Simulation summary

r2SCAN gives Mg6Si2SO in C2/m (remark: doubtful: the cell and its end members may not have kept one structure) an energy of mixing from Mg3SiO and Mg3SiS in the Imma structure of 51.37 meV/atom.